DFT results

At the DFT-r2SCAN level, Dy2Ru2O7 in Fd-3m (remark: 4f levels left out; 4f moments left out) shows a gap slope with pressure of -3.6 meV/GPa, a theoretical gap slope with log volume of 0.76 eV, a theoretical least direct gap slope with log volume of 0.76 eV, a log moment slope with log volume of 0.39 and a hydrostatic bulk modulus of 213 GPa.
According to r2SCAN+rVV10, triclinic C₁₂H₂₆N₆O₈ in P1̄, triclinic has a gap slope with pressure of -56.8 meV/GPa, a theoretical gap slope with log volume of 1.02 eV, a theoretical least direct gap slope with log volume of 0.38 eV and a hydrostatic bulk modulus of 18.0 GPa.
According to DFT-r2SCAN, monoclinic Li₂CuP₂O₇ in C2/c, monoclinic has a gap slope with pressure of 19.6 meV/GPa, a theoretical gap slope with log volume of -0.86 eV, a theoretical least direct gap slope with log volume of -0.84 eV, a log moment slope with log volume of 0.02 and a hydrostatic bulk modulus of 43.9 GPa.
According to r2SCAN+rVV10, triclinic C₄H₉Br₂NO₂Pb₂ in P1̄, triclinic has a gap slope with pressure of -172 meV/GPa, a theoretical gap slope with log volume of 2.82 eV, a theoretical least direct gap slope with log volume of 2.19 eV and a hydrostatic bulk modulus of 16.3 GPa.
According to r2SCAN+U, monoclinic Co₃(C₂O₄)(SeO₃)₂ in C2/m, monoclinic has a gap slope with pressure of -100 meV/GPa, a theoretical gap slope with log volume of 6.76 eV, a theoretical least direct gap slope with log volume of 6.72 eV, a log moment slope with log volume of 0.03 and a hydrostatic bulk modulus of 67.3 GPa.
At the DFT-r2SCAN level, monoclinic CsMoHP₂O₉ in P2₁/c, monoclinic shows a gap slope with pressure of 54.4 meV/GPa, a theoretical gap slope with log volume of -0.91 eV, a theoretical least direct gap slope with log volume of -1.38 eV and a hydrostatic bulk modulus of 16.6 GPa.
At the r2SCAN+rVV10 level, hexagonal La₃MnGaSe₇ in P6₃, hexagonal shows a gap slope with pressure of -10.7 meV/GPa, a theoretical gap slope with log volume of 0.57 eV, a theoretical least direct gap slope with log volume of 0.38 eV, a log moment slope with log volume of 0.15 and a hydrostatic bulk modulus of 53.2 GPa.
According to DFT-r2SCAN, NiS2 in Pnnm has a gap slope with pressure of -29.5 meV/GPa, a theoretical gap slope with log volume of 2.76 eV, a theoretical least direct gap slope with log volume of 2.23 eV, a log moment slope with log volume of 0.43 and a hydrostatic bulk modulus of 93.5 GPa. In the lab, NiS2 (vaesite, Pa-3) shows a bulk modulus of 109 GPa (linear P-V fit to 4 GPa, static compression).
According to DFT-r2SCAN, orthorhombic BaCu₂Se₂ in Fddd, orthorhombic has a gap slope with pressure of 37.2 meV/GPa, a theoretical gap slope with log volume of -2.24 eV, a theoretical least direct gap slope with log volume of -2.24 eV and a hydrostatic bulk modulus of 60.1 GPa.
According to r2SCAN+rVV10, SrIn2S4 in Cccm has a gap slope with pressure of 30.1 meV/GPa, a theoretical gap slope with log volume of -1.13 eV, a theoretical least direct gap slope with log volume of -1.30 eV and a hydrostatic bulk modulus of 37.6 GPa.
According to r2SCAN+rVV10, orthorhombic Bi₂OSF₂ in Pmc2₁, orthorhombic has a gap slope with pressure of -26.0 meV/GPa, a theoretical gap slope with log volume of 1.08 eV, a theoretical least direct gap slope with log volume of 1.38 eV and a hydrostatic bulk modulus of 41.7 GPa.
At the r2SCAN+U level, Ba2Ni3O8 in C2/m shows a gap slope with pressure of 13.9 meV/GPa, a theoretical gap slope with log volume of -1.66 eV, a theoretical least direct gap slope with log volume of -2.05 eV and a hydrostatic bulk modulus of 120 GPa.
At the DFT-r2SCAN level, hexagonal Ac(OH)₃ in P6₃/m, hexagonal shows a gap slope with pressure of 51.4 meV/GPa, a theoretical gap slope with log volume of -2.66 eV, a theoretical least direct gap slope with log volume of -2.66 eV and a hydrostatic bulk modulus of 51.8 GPa.
According to r2SCAN+rVV10, CaSnSe3 in R-3 has a gap slope with pressure of 91.1 meV/GPa, a theoretical gap slope with log volume of -4.80 eV and a hydrostatic bulk modulus of 52.7 GPa.
According to r2SCAN+rVV10, monoclinic PtGeS₄ in P2/m, monoclinic has a gap slope with pressure of -178 meV/GPa, a theoretical gap slope with log volume of 4.93 eV, a theoretical least direct gap slope with log volume of 2.91 eV and a hydrostatic bulk modulus of 27.7 GPa.
According to DFT-r2SCAN, cubic PtGeS in P2₁3, cubic has a gap slope with pressure of 15.2 meV/GPa, a theoretical gap slope with log volume of -2.23 eV, a theoretical least direct gap slope with log volume of -1.94 eV and a hydrostatic bulk modulus of 147 GPa.